| crystal | symmetry | case | functional | remark | workfunction [eV] | experiment |
|---|---|---|---|---|---|---|
| WN | P63mc | (10-10)-oriented surface, 7.5 Å film | PBEsol | - | 4.4 | WN (phase not stated): work function 5 eV |
| TiVGe2Si2 | C2 | (100)-oriented surface, 6.2 Å film | LDA | - | 4.5 | - |
| Li4BaN2 | I41/amd | (110)-oriented surface, 5.5 Å film | PBE | - | 2.1 | - |
| C49 HfSi2 | - | (001)-oriented surface, 5.5 Å film | PBEsol | - | 4.4 | HfSi2 (Cmcm): work function 4.51 eV (298 K) |
| β-Pt2Si | - | (10-10)-oriented surface, 11.2 Å film | PBEsol | - | 5.2 | Pt2Si (I4/mmm): work function 5.6 eV |
| VO2(R) | - | (100)-oriented surface, 9.2 Å film | PBE | - | 5.8 | VO2 (P21/c): work function 4.81 eV |
| Li2AgCd | - | (100) film, about 11 Å thick ({110} on the underlying cubic axes) | PBEsol | - | 3.8 | - |
| CuTe | - | sheet | r2SCAN+D4 | - | 4.7 | - |
| Nb2AlN3 | C2/m | (100)-oriented surface, 4.7 Å film | PBEsol | - | 4.2 | - |
| ZrSnTe | P4/nmm | (100)-oriented surface, 8.2 Å film | PBEsol | - | 4.4 | - |
| ReWS4 | Pm | 2D slab, 1 layer | PBE | - | 4.4 | - |
| orthorhombic NiGe | Pnma | (100)-oriented surface, 7.9 Å film | PBEsol | - | 4.7 | - |
| Te | P3121 | (0001)-oriented surface, 8.0 Å film | HSE06 | - | 4.9 | Te (hexagonal, P3121): work function 4.95 eV |
| MgTiB4 | P6/mmm | (11-20)-oriented surface, 7.5 Å film | LDA | - | 4.7 | - |
| H2CdO2 | - | phosphorus substitutional on oxygen in a sheet, 12.5% P | RPBE | doubtful | 3.0 | - |
| PtCuAl4 | I422 | (100)-oriented surface, 6.1 Å film | r2SCAN | - | 4.4 | - |
| TaNb2C3 | P-3m1 | (10-10)-oriented surface, 10.9 Å film | PBE | - | 4.1 | - |
| ordered Ga0.8Al0.2Sb | R3m | (11-20)-oriented surface, 6.5 Å film | PBE+D3 | doubtful | 4.5 | - |
| γ-TiCu | P4/nmm | (001) surface, 11.8 Å film | PBEsol | - | 3.4 | - |
| ordered W0.5Mo0.5Si2 | C2/m | (100)-oriented surface, 3.9 Å film | PBE | - | 4.5 | - |
| NiFe | - | (101)-oriented film, about 10 Å thick, with Mn for the outermost Fe | PBE | - | 4.6 | - |
| BaSi | Cmcm | (100) surface, 9.9 Å film | PBEsol | - | 2.7 | - |
| BiSbS3 | - | neutral Sb vacancy in a sheet, 20-atom cell | PBE | doubtful | 6.0 | - |
| IrCoSi2 | P21 | (001)-oriented surface, 13.7 Å film | PBE | - | 4.6 | - |